Relaxed structures from a DFT study of these cases:
- an O vacancy with added H near the interface of amorphous ZrO2 on amorphous Al2O3
- an O vacancy near the interface of amorphous ZrO2 on amorphous Al2O3

They can include metastable forms and reference structures, such as a clean host or a free molecule. Learned potentials proposed many of the starting structures, and made any amorphous part.

A periodic cell (Al52HO157Zr40, charge -1), relaxed in r2SCAN:
250
Lattice="11 0 0 0 11 0 0 0 23.5601" pbc="T T T"
O 0.713 4.496 0.139
Al 3.284 7.122 0.078
Zr 0.029 6.547 0.164
Zr 4.626 2.231 0.409
Zr 1.109 9.448 0.397
O 9.61 3.081 0.507
O 3.727 5.391 0.532
O 7.117 7.247 0.49
O 2.305 0.131 0.576
Zr 8.129 1.773 0.818
Zr 4.488 9.963 1.042
O 10.122 8.272 1.065
Zr 8.06 8.906 1.062
O 1.689 7.532 1.257
O 4.39 7.747 1.408
O 8.626 10.918 1.362
O 7.428 4.963 1.598
O 0.854 1.928 1.658
O 6.324 9.811 1.745
Zr 5.331 5.756 1.887
O 4.337 1.047 1.981
O 4.988 3.636 1.981
O 10.234 5.852 2.119
Zr 0.008 3.794 2.169
O 0.772 9.778 2.412
O 6.951 1.581 2.554
O 3.339 9.845 2.705
Zr 2.076 0.571 2.769
O 1.601 4.291 3.111
Zr 10.653 7.994 3.092
O 8.491 8.918 3.112
O 6.631 6.69 3.349
Zr 2.987 7.897 3.257
Zr 8.262 5.309 3.424
O 3.931 6.104 3.371
Zr 7.405 10.753 3.47
Zr 5.173 2.353 3.57
O 9.471 3.571 3.553
O 1.286 7.003 3.907
O 9.096 0.707 4.116
O 3.285 1.568 4.11
O 6.899 3.872 4.177
O 9.367 6.932 4.395
O 6.018 9.514 4.424
O 0.969 0.756 4.47
O 4.358 3.864 4.669
Zr 2.617 5 4.678
Zr 7.428 7.921 4.858
Zr 8.345 2.448 4.989
O 10.874 8.916 4.98
O 6.516 1.34 5.079
O 3.409 8.386 5.171
Zr 10.392 10.821 5.495
O 7.489 5.922 5.643
O 8.413 9.707 5.608
O 1.791 3.439 5.711
Zr 5.783 4.704 5.94
Zr 2.327 1.464 5.978
Zr 4.769 9.474 6.139
Zr 10.786 7.134 6.169
O 4.156 0.445 6.287
O 9.934 1.859 6.259
O 10.11 5.144 6.251
O 1.524 5.938 6.276
O 4.135 5.908 6.328
O 6.486 8.285 6.64
O 7.608 3.408 6.665
O 1.304 10.901 6.785
O 4.833 3.229 7.174
Zr 0.68 4.223 7.354
O 1.066 8.158 7.431
Zr 5.758 1.41 7.463
Zr 8.437 5.171 7.509
Zr 2.891 6.954 7.561
O 9.235 7.366 7.593
Zr 7.822 9.639 7.575
O 9.927 10.408 7.551
O 7.774 0.769 7.724
O 6.362 5.304 7.915
O 5.84 10.337 7.91
O 1.486 2.329 7.953
O 3.811 8.78 7.952
Zr 9.543 1.564 8.278
O 9.834 3.633 8.36
Zr 0.751 9.913 8.438
O 0.315 5.693 8.802
O 4.023 0.983 8.883
Zr 5.064 4.229 9.016
O 6.185 2.463 9.225
O 10.995 0.689 9.55
O 8.443 9.252 9.485
Zr 4.34 10.011 9.548
O 8.495 5.554 9.554
O 4.165 6.063 9.605
H 1.232 7.643 9.601
O 3.209 3.591 9.704
Zr 2.255 1.741 9.763
O 2.171 7.417 9.787
O 2.211 10.435 9.832
Zr 9.5 7.346 9.876
Zr 2.022 5.303 9.994
O 0.097 8.668 10.082
O 8.972 2.153 10.183
O 5.836 8.514 10.212
O 0.813 3.69 10.561
Zr 9.637 4.111 10.573
O 5.884 10.962 10.676
Zr 5.655 1.893 11.108
O 5.574 4.062 11.098
O 10.496 6.054 11.215
Zr 4.662 7.194 11.165
Zr 7.37 9.632 11.182
O 3.745 1.602 11.446
O 3.642 9.004 11.376
Zr 10.211 0.947 11.493
O 8.473 7.842 11.584
Zr 1.567 9.012 11.643
O 1.331 1.482 11.755
O 8.255 0.35 11.976
O 8.286 4.438 12.169
O 10.251 2.81 12.295
Al 0.965 3.279 12.322
Al 6.574 4.758 12.306
O 6.254 6.511 12.251
O 10.996 10.155 12.308
Al 2.771 1.27 12.908
Al 10.769 6.301 12.923
O 6.499 2.133 12.95
O 1.064 7.541 13.029
Al 7.616 7.358 13.126
O 6.991 9.097 13.162
O 0.722 4.836 13.251
O 2.152 10.487 13.388
Al 8.134 1.348 13.543
O 2.275 2.949 13.531
O 9.107 6.34 13.744
Al 2.764 6.639 13.664
O 4.273 0.662 13.823
O 9.854 0.776 13.863
O 6.659 4.608 14.075
Al 8.444 4.556 14.148
Al 0.352 10.709 14.068
O 3.555 8.232 14.178
Al 5.648 1.542 14.41
Al 3.61 10.041 14.443
O 8.668 2.827 14.487
O 4.432 5.87 14.609
O 7.046 0.463 14.727
Al 1.567 4.14 14.825
Al 6.877 9.681 14.839
O 6.788 7.347 14.918
O 0.898 1.221 15.066
Al 10.263 2.149 15.088
O 2.009 5.885 15.218
Al 4.911 7.534 15.173
Al 5.419 4.621 15.306
O 10.849 9.662 15.398
O 10.864 3.852 15.492
O 5.207 9.514 15.457
O 5.234 2.818 15.575
O 8.263 9.183 15.821
O 8.456 5.216 15.98
O 3.088 10.825 15.955
Al 8.228 7.306 16.074
Al 2.219 1.366 16.218
O 2.414 3.219 16.161
O 10.006 7.09 16.388
O 9.676 1.23 16.5
Al 9.35 10.428 16.537
Al 10.275 5.199 16.611
Al 0.084 8.464 16.68
O 4.322 7.342 16.842
Al 2.315 6.277 16.96
O 5.865 4.891 17.061
Al 4.368 10.314 17.172
Al 5.519 2.416 17.342
O 1.65 7.934 17.336
O 5.314 0.742 17.478
O 7.268 2.853 17.53
Al 7.654 4.663 17.499
O 0.759 5.511 17.523
Al 8.535 1.663 17.741
O 7.37 7.161 17.662
O 10.366 9.697 17.815
O 8.04 10.984 17.797
O 2.487 1.561 17.929
Al 2.534 3.408 17.955
Al 5.624 7.619 17.984
O 9.613 4.382 18.114
O 3.208 5.185 18.071
O 5.555 9.342 18.186
O 2.989 10.077 18.383
O 4.411 3.166 18.591
Al 4.912 4.982 18.637
Al 2.147 8.662 18.875
Al 6.904 10.237 18.881
O 1.166 3.547 19.134
Al 0.159 5.054 19.202
O 7.622 5.115 19.237
O 9.14 2.061 19.319
Al 2.682 0.509 19.436
O 5.322 6.588 19.352
Al 8.016 6.959 19.441
Al 10.694 10.375 19.423
O 9.747 6.854 19.648
O 0.853 0.636 19.726
O 7.678 8.846 19.686
Al 8.821 3.842 19.772
O 0.693 8.987 19.844
O 1.134 6.24 20.155
O 3.06 7.915 20.155
O 6.696 0.421 20.259
Al 0.985 2.307 20.385
O 5.339 4.436 20.449
O 2.738 1.994 20.471
Al 3.971 3.207 20.569
Al 0.016 7.548 20.599
O 9.45 10.789 20.572
Al 8.256 1.278 20.705
O 10.258 4.241 20.74
O 3.741 10.628 20.749
O 7.824 3.043 21.037
Al 2.699 6.304 20.998
Al 5.719 6.081 21.177
O 7.269 6.951 21.156
O 2.973 4.516 21.332
Al 5.269 0.277 21.433
Al 7.252 8.687 21.395
Al 3.96 8.873 21.383
O 5.061 2.214 21.579
O 5.663 9.356 21.679
Al 6.371 3.457 21.842
O 4.319 6.943 21.932
O 0.426 2.396 22.09
O 0.053 8.053 22.303
Al 9.505 10.63 22.33
O 8.438 1.012 22.474
Al 10.328 3.842 22.552
O 6.375 5.067 22.592
O 1.941 6.339 22.645
O 8.402 9.279 22.584
O 9.399 5.488 22.948
O 3.107 8.915 23.036
Al 2.472 4.532 23.102
O 0.051 10.945 23.07
O 5.087 0.334 23.212
O 2.744 2.757 23.42
Al 1.25 1.513 23.487
O 6.57 2.692 23.493
Al 7.734 5.69 23.536

A periodic cell (Al52HO157Zr40, charge -1), relaxed in r2SCAN:
250
Lattice="11 0 0 0 11 0 0 0 23.5601" pbc="T T T"
O 0.723 4.486 0.138
Al 3.289 7.116 0.086
Zr 0.041 6.537 0.173
Zr 4.632 2.216 0.408
Zr 1.116 9.435 0.401
O 9.615 3.075 0.508
O 3.741 5.382 0.527
O 7.113 7.225 0.508
O 2.315 0.116 0.58
Zr 8.138 1.758 0.825
O 10.125 8.255 1.071
Zr 8.059 8.892 1.064
Zr 4.489 9.953 1.056
O 1.704 7.524 1.249
O 8.642 10.898 1.343
O 4.397 7.741 1.415
O 0.852 1.912 1.645
O 7.445 4.943 1.601
O 6.329 9.803 1.749
Zr 5.354 5.744 1.877
O 4.342 1.026 1.978
O 4.998 3.615 1.975
O 10.241 5.837 2.123
Zr 0.009 3.773 2.161
O 0.766 9.776 2.408
O 6.958 1.555 2.552
O 3.341 9.829 2.731
Zr 2.066 0.557 2.767
O 1.623 4.273 3.067
Zr 10.662 7.983 3.1
O 8.486 8.907 3.111
O 6.644 6.68 3.343
Zr 3.021 7.879 3.282
Zr 8.281 5.303 3.427
O 3.953 6.081 3.361
O 9.482 3.558 3.55
Zr 7.41 10.731 3.485
Zr 5.175 2.315 3.558
O 1.311 7.005 3.873
O 9.104 0.702 4.095
O 3.281 1.542 4.101
O 6.913 3.855 4.165
O 9.369 6.93 4.393
O 5.995 9.498 4.423
O 0.955 0.763 4.454
Zr 2.628 4.962 4.641
O 4.364 3.814 4.655
Zr 7.426 7.906 4.863
Zr 8.354 2.43 4.976
O 10.88 8.899 4.991
O 6.524 1.322 5.072
O 3.421 8.315 5.247
Zr 10.396 10.811 5.486
O 7.486 5.911 5.633
O 8.395 9.721 5.582
O 1.769 3.427 5.687
Zr 5.81 4.645 5.915
Zr 2.321 1.453 5.973
Zr 4.78 9.498 6.149
O 9.925 1.845 6.244
O 10.089 5.149 6.225
O 1.529 5.925 6.214
O 4.152 5.85 6.236
Zr 10.792 7.129 6.201
O 4.16 0.457 6.284
O 6.477 8.29 6.643
O 7.589 3.387 6.659
O 1.304 10.889 6.752
O 4.806 3.229 7.175
Zr 0.676 4.239 7.305
Zr 3.002 6.962 7.414
O 1.133 8.123 7.435
Zr 5.771 1.434 7.477
Zr 8.425 5.169 7.504
O 9.938 10.389 7.537
O 9.206 7.4 7.562
Zr 7.829 9.647 7.566
O 7.783 0.77 7.741
O 1.448 2.325 7.924
O 6.341 5.294 7.888
O 5.831 10.349 7.899
O 3.769 8.808 7.986
Zr 9.567 1.563 8.27
O 9.838 3.645 8.344
Zr 0.774 9.868 8.421
O 0.185 5.827 8.726
O 4.01 1.031 8.871
Zr 5 4.267 9
O 6.175 2.511 9.217
O 4.008 6.154 9.338
O 10.985 0.69 9.544
O 8.47 5.567 9.529
O 8.416 9.237 9.467
Zr 4.341 10.07 9.557
Zr 2.246 1.813 9.74
O 3.125 3.676 9.65
Zr 9.541 7.354 9.824
O 2.203 10.443 9.821
Zr 1.835 5.459 9.895
O 0.094 8.705 10.026
O 8.951 2.159 10.162
O 5.76 8.528 10.256
O 0.765 3.764 10.538
O 5.913 0.009 10.62
Zr 9.578 4.112 10.553
O 2.238 7.325 10.577
Zr 5.665 1.924 11.098
O 5.491 4.099 11.074
Zr 4.361 7.277 11.095
O 10.487 6.049 11.192
Zr 7.337 9.6 11.159
O 3.749 1.637 11.433
Zr 10.195 0.955 11.479
O 8.452 7.816 11.548
Zr 1.535 9.06 11.539
O 3.651 9.174 11.455
O 1.323 1.534 11.719
O 8.246 0.347 11.966
O 8.204 4.455 12.12
O 6.117 6.561 12.236
O 10.229 2.848 12.284
Al 0.938 3.335 12.293
Al 6.487 4.843 12.265
O 10.951 10.183 12.293
Al 2.752 1.291 12.883
Al 10.697 6.339 12.899
O 6.489 2.119 12.956
Al 7.536 7.348 13.062
O 0.933 7.62 13.104
O 7.001 9.099 13.157
O 0.71 4.902 13.265
O 2.122 10.526 13.405
Al 8.128 1.333 13.53
O 2.243 2.978 13.509
Al 2.524 6.825 13.547
O 9.044 6.329 13.721
O 4.25 0.679 13.821
O 9.849 0.793 13.864
O 6.649 4.602 14.037
Al 8.427 4.545 14.071
Al 0.336 10.71 14.052
O 3.472 8.224 14.301
Al 5.655 1.505 14.405
Al 3.575 10.059 14.444
O 8.657 2.833 14.474
O 7.052 0.439 14.727
Al 1.563 4.127 14.806
Al 6.886 9.655 14.832
O 4.569 5.749 14.862
O 6.745 7.354 14.924
O 0.892 1.232 15.073
Al 10.256 2.152 15.081
H 3.614 5.625 15.116
O 2.158 5.858 15.228
Al 4.904 7.582 15.218
Al 5.633 4.492 15.424
O 10.834 9.678 15.406
O 10.87 3.858 15.485
O 5.205 9.514 15.452
O 5.324 2.735 15.655
O 8.256 9.165 15.839
O 8.43 5.202 15.979
O 3.123 10.855 15.974
Al 8.214 7.284 16.057
Al 2.215 1.373 16.216
O 2.432 3.224 16.151
O 10.008 7.075 16.355
O 9.685 1.235 16.503
Al 9.346 10.426 16.54
Al 10.264 5.195 16.594
Al 0.067 8.465 16.676
O 4.296 7.336 16.878
Al 2.32 6.292 17.022
O 5.926 4.857 17.147
Al 4.366 10.297 17.199
O 1.633 7.936 17.348
Al 5.569 2.348 17.436
O 0.759 5.51 17.503
O 5.366 0.675 17.628
O 7.303 2.839 17.608
Al 7.713 4.667 17.564
O 7.38 7.126 17.667
Al 8.586 1.661 17.776
O 10.359 9.685 17.822
O 8.059 10.992 17.81
O 2.502 1.562 17.926
Al 2.547 3.398 17.955
Al 5.631 7.583 18.002
O 9.611 4.383 18.11
O 3.223 5.166 18.085
O 5.547 9.298 18.181
O 2.979 10.075 18.386
O 4.423 3.141 18.613
Al 4.926 4.95 18.677
Al 2.143 8.664 18.889
Al 6.862 10.268 18.852
O 1.163 3.545 19.117
Al 0.167 5.059 19.199
O 7.66 5.121 19.298
Al 2.68 0.508 19.44
O 9.199 2.055 19.353
O 5.327 6.562 19.371
Al 10.691 10.366 19.429
Al 8.033 6.973 19.454
O 9.768 6.861 19.64
O 0.85 0.634 19.709
O 7.662 8.86 19.661
Al 8.838 3.833 19.809
O 0.698 8.99 19.86
O 1.154 6.244 20.14
O 3.071 7.913 20.155
O 6.705 0.419 20.272
Al 0.969 2.305 20.375
O 2.725 1.993 20.473
O 5.348 4.418 20.468
Al 3.967 3.192 20.59
Al 0.03 7.544 20.608
O 9.456 10.769 20.588
Al 8.274 1.258 20.717
O 10.283 4.247 20.745
O 3.742 10.627 20.749
O 7.831 3.022 21.043
Al 2.715 6.3 21.002
Al 5.74 6.076 21.189
O 7.278 6.97 21.162
O 2.976 4.51 21.33
Al 5.274 0.268 21.439
Al 7.256 8.708 21.375
Al 3.966 8.869 21.387
O 5.06 2.201 21.59
O 5.664 9.357 21.673
Al 6.379 3.443 21.85
O 4.33 6.934 21.933
O 0.425 2.386 22.086
O 0.061 8.042 22.31
Al 9.511 10.616 22.35
O 8.451 1.003 22.482
Al 10.343 3.836 22.56
O 6.402 5.057 22.591
O 1.949 6.33 22.642
O 8.402 9.267 22.584
O 9.412 5.481 22.948
O 3.118 8.906 23.038
Al 2.481 4.523 23.104
O 0.067 10.934 23.064
O 5.091 0.317 23.217
O 2.75 2.745 23.413
Al 1.256 1.496 23.478
O 6.578 2.676 23.495
Al 7.753 5.678 23.546

A periodic cell (Al52HO157Zr40, charge -1), relaxed in r2SCAN:
250
Lattice="11 0 0 0 11 0 0 0 23.5601" pbc="T T T"
O 0.715 4.486 0.131
Al 3.283 7.114 0.087
Zr 0.038 6.537 0.166
Zr 4.624 2.22 0.403
Zr 1.114 9.434 0.397
O 9.612 3.075 0.506
O 3.731 5.379 0.531
O 7.116 7.243 0.481
O 2.313 0.114 0.577
Zr 8.133 1.762 0.826
Zr 4.488 9.951 1.049
O 10.127 8.252 1.077
Zr 8.067 8.893 1.076
O 1.699 7.525 1.248
O 4.397 7.736 1.414
O 8.632 10.902 1.358
O 0.849 1.906 1.643
O 7.447 4.956 1.59
O 6.325 9.799 1.752
Zr 5.354 5.732 1.865
O 4.332 1.032 1.973
O 4.998 3.612 1.97
O 10.248 5.835 2.125
Zr 0.009 3.767 2.151
O 0.769 9.776 2.408
O 6.956 1.557 2.559
O 3.347 9.824 2.727
Zr 2.065 0.548 2.765
O 1.633 4.259 3.051
Zr 10.686 7.966 3.099
O 8.487 8.91 3.119
O 6.652 6.684 3.333
Zr 3.047 7.875 3.285
Zr 8.285 5.307 3.42
O 3.97 6.073 3.362
O 9.483 3.554 3.544
Zr 7.409 10.73 3.479
Zr 5.172 2.306 3.555
O 1.343 6.992 3.858
O 9.094 0.694 4.107
O 3.31 1.481 4.13
O 6.916 3.854 4.156
O 0.943 0.77 4.436
O 9.38 6.929 4.39
O 6.001 9.507 4.436
O 4.357 3.802 4.641
Zr 2.624 4.956 4.627
Zr 7.431 7.905 4.861
Zr 8.361 2.429 4.972
O 10.902 8.88 4.989
O 6.512 1.326 5.089
O 3.442 8.317 5.258
Zr 10.404 10.791 5.487
O 7.493 5.91 5.622
O 8.42 9.693 5.597
O 1.764 3.417 5.675
Zr 5.813 4.646 5.89
Zr 2.307 1.435 5.972
O 9.938 1.848 6.237
O 10.071 5.15 6.227
O 4.139 5.831 6.215
O 1.51 5.917 6.199
Zr 10.783 7.127 6.217
Zr 4.796 9.504 6.169
O 4.133 0.457 6.402
O 6.487 8.291 6.648
O 7.584 3.385 6.653
O 1.283 10.859 6.713
O 4.824 3.233 7.157
Zr 0.666 4.22 7.279
Zr 2.998 6.957 7.385
Zr 5.824 1.459 7.472
Zr 8.417 5.158 7.516
O 1.139 8.113 7.452
O 9.955 10.377 7.545
O 9.205 7.404 7.584
Zr 7.859 9.624 7.581
O 7.815 0.755 7.731
O 1.462 2.291 7.914
O 6.338 5.331 7.86
O 5.868 10.346 7.933
O 3.809 8.779 7.981
Zr 9.595 1.548 8.264
O 9.836 3.637 8.343
Zr 0.807 9.876 8.437
O 0.153 5.832 8.719
Zr 4.997 4.295 8.963
O 4.259 1.131 9.056
O 6.297 2.597 9.167
O 3.949 6.157 9.273
O 8.433 9.217 9.495
Zr 4.377 10.066 9.539
O 10.996 0.664 9.551
O 3.131 3.673 9.59
O 8.456 5.564 9.555
O 2.308 10.601 9.609
Zr 2.221 1.807 9.769
Zr 9.601 7.327 9.821
Zr 1.8 5.397 9.873
O 8.968 2.127 10.146
O 0.138 8.709 10.07
O 5.767 8.462 10.339
O 0.784 3.68 10.527
Zr 9.566 4.073 10.568
O 2.183 7.226 10.649
O 5.877 10.936 10.77
Zr 5.554 1.889 10.913
O 5.462 4.112 11.014
Zr 4.211 7.292 11.04
O 10.524 6 11.19
Zr 7.361 9.579 11.194
H 6.814 6.586 11.252
O 3.667 1.705 11.448
O 3.531 9.178 11.378
Zr 10.187 0.91 11.474
O 8.471 7.772 11.564
O 1.288 1.468 11.736
Zr 1.451 8.925 11.731
O 8.222 0.36 11.963
O 8.236 4.387 12.14
O 6.345 6.411 12.094
O 10.213 2.795 12.267
Al 0.926 3.266 12.306
Al 6.507 4.51 12.325
O 10.897 10.148 12.345
O 6.415 2.3 12.831
Al 2.725 1.262 12.895
Al 10.782 6.272 12.91
O 0.961 7.575 13.132
O 0.717 4.81 13.238
Al 7.659 7.329 13.16
O 7.051 9.066 13.187
O 2.091 10.516 13.432
Al 8.115 1.415 13.471
O 2.22 2.918 13.537
O 9.121 6.288 13.723
O 4.245 0.678 13.785
Al 2.949 6.598 13.773
O 9.816 0.81 13.87
O 6.64 4.665 14.078
Al 0.302 10.731 14.086
Al 8.427 4.585 14.161
Al 5.599 1.635 14.303
O 3.55 8.273 14.258
Al 3.58 10.077 14.446
O 8.629 2.858 14.471
O 6.989 0.549 14.612
O 4.475 5.942 14.694
Al 1.542 4.123 14.817
Al 6.889 9.78 14.806
O 6.815 7.311 14.913
O 0.848 1.227 15.112
Al 10.221 2.163 15.095
O 2.034 5.849 15.23
Al 4.957 7.625 15.234
Al 5.442 4.667 15.347
O 10.806 9.687 15.423
O 5.227 2.861 15.548
O 10.834 3.866 15.488
O 5.247 9.554 15.461
O 8.224 9.234 15.831
O 8.438 5.22 15.994
O 3.1 10.852 15.966
Al 8.204 7.357 16.11
Al 2.194 1.37 16.231
O 2.393 3.218 16.167
O 9.979 7.111 16.388
O 9.629 1.249 16.505
Al 10.244 5.205 16.611
Al 9.346 10.444 16.557
Al 0.07 8.476 16.683
O 4.36 7.413 16.888
Al 2.268 6.263 16.969
O 5.871 4.905 17.091
Al 4.381 10.333 17.183
Al 5.505 2.437 17.32
O 1.638 7.933 17.331
O 5.305 0.771 17.476
O 7.251 2.862 17.54
Al 7.66 4.661 17.521
O 0.723 5.52 17.527
O 7.369 7.192 17.695
Al 8.51 1.669 17.763
O 10.355 9.699 17.832
O 8.039 10.987 17.829
O 2.477 1.565 17.94
Al 2.53 3.408 17.958
Al 5.634 7.659 18.044
O 9.594 4.377 18.117
O 3.197 5.202 18.067
O 5.563 9.382 18.235
O 2.99 10.079 18.382
O 4.397 3.183 18.585
Al 4.9 4.998 18.646
Al 2.155 8.659 18.87
Al 6.929 10.235 18.927
O 1.161 3.556 19.135
Al 0.147 5.061 19.212
O 9.133 2.067 19.332
O 7.625 5.123 19.257
Al 2.682 0.508 19.439
O 5.322 6.592 19.382
Al 10.698 10.373 19.436
Al 8.027 6.955 19.467
O 0.854 0.635 19.732
O 9.761 6.842 19.655
O 7.69 8.835 19.721
Al 8.818 3.844 19.787
O 0.701 8.985 19.845
O 1.143 6.24 20.154
O 3.065 7.914 20.156
O 6.706 0.425 20.287
Al 0.987 2.309 20.382
O 2.74 1.994 20.472
O 5.348 4.428 20.452
Al 3.975 3.204 20.567
Al 0.029 7.547 20.604
O 9.453 10.788 20.582
Al 8.266 1.282 20.725
O 10.26 4.245 20.742
O 3.742 10.625 20.755
Al 2.705 6.302 21
O 7.835 3.049 21.062
Al 5.719 6.071 21.191
O 7.277 6.934 21.182
O 2.98 4.513 21.328
Al 5.271 0.27 21.44
Al 7.253 8.669 21.428
Al 3.962 8.868 21.387
O 5.059 2.21 21.584
O 5.665 9.347 21.683
Al 6.371 3.45 21.853
O 4.32 6.937 21.939
O 0.423 2.39 22.085
O 0.06 8.049 22.308
Al 9.511 10.622 22.341
O 8.45 1.008 22.487
Al 10.33 3.836 22.55
O 6.364 5.056 22.611
O 1.944 6.329 22.644
O 8.412 9.27 22.598
O 9.405 5.484 22.947
O 3.114 8.906 23.04
Al 2.475 4.522 23.099
O 0.063 10.936 23.064
O 5.092 0.321 23.216
O 2.742 2.745 23.411
Al 1.252 1.494 23.476
O 6.574 2.674 23.497
Al 7.742 5.688 23.527
